* monoclinic ordered BiSbSe0.5S0.5Te2 in Cm: PET-OMAD-S (machine-learned potential) transverse speed of sound in a polycrystal 1.496 km/s, elastic Debye temperature 158.3 K
* triclinic As3PNb4O16 in P1: SevenNet-0 (machine-learned potential) transverse speed of sound in a polycrystal 2.575 km/s, elastic Debye temperature 353.6 K
* cubic ordered TiPtSi0.25Ge0.75 in P-43m: MACE-MPA-0 (machine-learned potential) transverse speed of sound in a polycrystal 2.450 km/s, elastic Debye temperature 314.2 K
* monoclinic ordered Zn0.5Cd0.5Te0.25Se0.5S0.25 in P2: PET-OMAD-S (machine-learned potential) transverse speed of sound in a polycrystal 1.909 km/s, elastic Debye temperature 216.3 K
* triclinic ordered OsRuGe0.5Sn1.5 in P1: MACE-MPA-0 (machine-learned potential) transverse speed of sound in a polycrystal 2.457 km/s, elastic Debye temperature 319.4 K
* triclinic ordered Sn0.5Si0.5HfO4 in P-1: SevenNet-l3i5 (machine-learned potential) transverse speed of sound in a polycrystal 3.668 km/s, elastic Debye temperature 541.1 K
* Na4Mg2Se3S in Fmm2: PBEsol transverse speed of sound in a polycrystal 2.065 km/s, elastic Debye temperature 229.4 K
* tetragonal ordered Sn0.5Si0.5Ge2Pb in I-4: PET-OMAD-S (machine-learned potential) transverse speed of sound in a polycrystal 1.805 km/s, elastic Debye temperature 198.5 K
* cubic Si4GeC3 in P-43m: PBEsol transverse speed of sound in a polycrystal 5.370 km/s, elastic Debye temperature 759.8 K
* Lu3ScAu4Sn4 in P-43m: PET-OMAD-S (machine-learned potential) transverse speed of sound in a polycrystal 1.920 km/s, elastic Debye temperature 223.8 K
* cubic Ru3RhAl4 in Im-3m: PET-MAD-S 1.6 (machine-learned potential) transverse speed of sound in a polycrystal 3.772 km/s, elastic Debye temperature 527.5 K
* orthorhombic ordered In0.6Ga0.4P in Imm2: GFN1-xTB (tight binding) transverse speed of sound in a polycrystal 2.714 km/s, elastic Debye temperature 311.2 K
* cubic Y4Bi3Sb in Pm-3m: PBE transverse speed of sound in a polycrystal 2.111 km/s, elastic Debye temperature 221.7 K
* trigonal Mg3Si2GeN3P3 in P31m: PBEsol transverse speed of sound in a polycrystal 3.834 km/s, elastic Debye temperature 504.8 K
* cubic Ca6SnPbO2 in Fm-3m: MACE-MPA-0 (machine-learned potential) transverse speed of sound in a polycrystal 3.126 km/s, elastic Debye temperature 359.6 K
* zinc-blende Sn0.5Ge0.5: r2SCAN transverse speed of sound in a polycrystal 2.545 km/s, elastic Debye temperature 273.9 K
* orthorhombic CsKPdCl4 in Imma: PET-OMAD-S (machine-learned potential) transverse speed of sound in a polycrystal 1.520 km/s, elastic Debye temperature 157.7 K
* orthorhombic Be2Mg2ZnO5 in Imm2: MACE-MPA-0+D3(BJ) (machine-learned potential) transverse speed of sound in a polycrystal 4.121 km/s, elastic Debye temperature 644.3 K